PBE0-D3(BJ)//ωB97X-D3(BJ) predicts that the reactant complex of the gas-phase addition MoO2(acac)2 + HCl → MoO(acac)2(OH)Cl (singlet; acac: acetylacetonate) (remark: not checked against measurements) has an enthalpy at 298 K relative to the separated reactants of -34.2 kJ/mol. r²SCAN-D4//ωB97X-D3(BJ) gives the pre-reaction complex of the gas-phase reaction WF6 + SiH(NH2)3 → WHF5 + SiF(NH2)3 (singlet; second reactant: a molecular model of a hydride on nitride; surface modeled: silicon nitride) (remark: not checked against measurements) an enthalpy at 298 K relative to the separated reactants of -41.5 kJ/mol. PBE0-D3(BJ)//ωB97X-D3(BJ) predicts that an intermediate of the gas-phase reaction Hf(CH3O)3Cp + HOSiH2OSiH2OH → Hf(OSiH2OSiH2OH)(CH3O)2Cp + CH3OH (singlet, whose only reacting bonds are the old Hf-O and the old H-O and the new Hf-O and the new H-O, off the path; path: direct proton transfer from the second OH; second reactant: a molecular model of a pair of neighbouring silanols; surface modeled: silica) (remark: not checked against measurements) has an enthalpy at 298 K relative to the separated reactants of -88.0 kJ/mol. PW6B95-D3(BJ)//ωB97X-D3(BJ) predicts that the product complex of the gas-phase reaction Hf(N(CH3)2)3Cp + Si(OH)(NH2)3 → Hf(OSi(NH2)3)(N(CH3)2)3 + CpH (singlet; second reactant: a molecular model of a silanol on nitride; surface modeled: silicon nitride) (remark: not checked against measurements) has an enthalpy at 298 K relative to the separated reactants of -42.6 kJ/mol. PW6B95-D3(BJ)//ωB97X-D3(BJ) gives the exit-channel complex of the protolysis RhF6(g) + N2H4(g) → Rh(NH2NH)F5(g) + HF(g) (quartet) (remark: not checked against measurements) an enthalpy at 298 K relative to the separated reactants of -346.1 kJ/mol. PBE0-D3(BJ)//ωB97X-D3(BJ) gives the product complex of the gas-phase reaction CH3CH2OH + Si(OH)3(Si(OH)3) → SiH(OH)3 + Si(OH)3(OCH2CH3) (singlet; second reactant: a molecular model of an oxygen vacancy, which is an Si-Si bond; surface modeled: silica) (remark: not checked against measurements) an enthalpy at 298 K relative to the separated reactants of -175.3 kJ/mol. ωB97M-V//ωB97X-D3(BJ) predicts that the initial complex formed between RhCl3 and N2H4 in the gas phase before protolytic cleavage to Rh(NH2NH)Cl2 and HCl (singlet) (remark: not checked against measurements; a ground state's spin is unsure) has an enthalpy at 298 K relative to the separated reactants of -190.7 kJ/mol. r²SCAN-D4//ωB97X-D3(BJ) predicts that the pre-reaction complex for the gas-phase abstraction reaction ScCl3 + SiCl3 → ScCl2 + SiCl4 (doublet) (remark: not checked against measurements) has an enthalpy at 298 K relative to the separated reactants of -66.2 kJ/mol. r²SCAN-D4//ωB97X-D3(BJ) gives the initial complex formed between Co(CO)2(NO) and H2O in the gas phase before the oxidative-addition step that yields CoH(OH)(CO)2(NO) (singlet) (remark: not checked against measurements; spin-contaminated) an enthalpy at 298 K relative to the separated reactants of -58.6 kJ/mol. r²SCAN-D4//ωB97X-D3(BJ) gives the reactant complex of the gas-phase ligand exchange MoO2I2 + AlH(CH3)2 → MoH(O)2I + Al(CH3)2I (singlet) (remark: not checked against measurements) an enthalpy at 298 K relative to the separated reactants of -90.8 kJ/mol. ωB97M-V//ωB97X-D3(BJ) predicts that the reactant complex of the gas-phase protolysis MoCl4 + CH3OH → Mo(CH3O)Cl3 + HCl (triplet) (remark: not checked against measurements) has an enthalpy at 298 K relative to the separated reactants of -78.6 kJ/mol. r²SCAN-D4//ωB97X-D3(BJ) gives the pre-reaction complex for the gas-phase abstraction reaction MoF6 + SiCl3 → MoF5 + SiCl3F (doublet) (remark: not checked against measurements) an enthalpy at 298 K relative to the separated reactants of -6.1 kJ/mol. r²SCAN-D4//ωB97X-D3(BJ) predicts that the reactant complex of the gas-phase ligand exchange Ru(Me-amd)2(CO)2 + SiH2Cl2 → Ru(Me-amd)Cl(CO)2 + SiH2ClN(C(CH3)(NCH3))(CH3) (singlet; Me-amd: N,N'-dimethylacetamidinate) (remark: not checked against measurements) has an enthalpy at 298 K relative to the separated reactants of -32.2 kJ/mol. r²SCAN-D4//ωB97X-D3(BJ) gives the gas-phase Al(CH3)2Cl···Al(C2H5)3 adduct formed prior to ligand exchange to Al(C2H5)(CH3)Cl and Al(C2H5)2(CH3) (singlet) (remark: not checked against measurements) an enthalpy at 298 K relative to the separated reactants of -108.3 kJ/mol. ωB97M-V//ωB97X-D3(BJ) gives the gas-phase NbF5 + CH3 abstraction product complex before separation into NbF4 and CH3F (doublet) (remark: not checked against measurements) an enthalpy at 298 K relative to the separated reactants of -2.0 kJ/mol. ωB97M-V//ωB97X-D3(BJ) predicts that the reactant complex of the gas-phase protolysis WH2Cp2 + HI → WHCp2I + H2 (singlet) (remark: not checked against measurements) has an enthalpy at 298 K relative to the separated reactants of -28.4 kJ/mol. ωB97M-V//ωB97X-D3(BJ) gives the post-reaction complex of the silylation MoO2F2 + SiH2Cl2 → MoO2(SiHCl2)F + HF in the gas phase (singlet) (remark: not checked against measurements) an enthalpy at 298 K relative to the separated reactants of 82.4 kJ/mol. PBE0-D3(BJ)//ωB97X-D3(BJ) predicts that the reactant complex of the gas-phase abstraction TiF4 + H → TiF3 + HF (doublet) (remark: not checked against measurements) has an enthalpy at 298 K relative to the separated reactants of -0.7 kJ/mol. r²SCAN-D4//ωB97X-D3(BJ) predicts that the gas-phase pre-insertion complex of AlCl3 and SiF2 leading to Al(SiClF2)Cl2 (singlet) (remark: not checked against measurements) has an enthalpy at 298 K relative to the separated reactants of -90.0 kJ/mol. PBE0-D3(BJ)//ωB97X-D3(BJ) predicts that the exit-channel complex of the gas-phase RhCl(PF3)2 + Al(CH3)3 → Rh(CH3)(PF3)2 + Al(CH3)2Cl ligand exchange (singlet) (remark: not checked against measurements) has an enthalpy at 298 K relative to the separated reactants of -185.0 kJ/mol. r²SCAN-D4//ωB97X-D3(BJ) gives the reactant complex of the gas-phase reaction Hf(CH3)2Cp2 + Si(O)(OSiH3)2 → Hf(OSi(OSiH3)2(cyclo[CHCHCHCHCH]))(CH3)2Cp (singlet; second reactant: a molecular model of a silanone, which is an Si=O; surface modeled: silica) (remark: not checked against measurements) an enthalpy at 298 K relative to the separated reactants of -49.1 kJ/mol. ωB97M-V//ωB97X-D3(BJ) predicts that the gas-phase WF6···AlH(CH3)2 adduct formed prior to ligand exchange to WHF5 and Al(CH3)2F (singlet) (remark: not checked against measurements) has an enthalpy at 298 K relative to the separated reactants of -16.5 kJ/mol. ωB97M-V//ωB97X-D3(BJ) gives the exit-channel complex of the gas-phase CrO2Cl2 + Al(CH3)3 → CrO2(CH3)Cl + Al(CH3)2Cl ligand exchange (singlet) (remark: not checked against measurements) an enthalpy at 298 K relative to the separated reactants of -161.1 kJ/mol. ωB97M-V//ωB97X-D3(BJ) gives an intermediate of the gas-phase silylation Ir(acac)(CO)2 + SiHCl3 → Ir(SiCl3)(CO)2 + Hacac (singlet, whose only reacting bonds are the old Ir-O and the new Ir-Si; Hacac: acetylacetone (enol), acac: acetylacetonate) (remark: not checked against measurements) an enthalpy at 298 K relative to the separated reactants of -65.9 kJ/mol.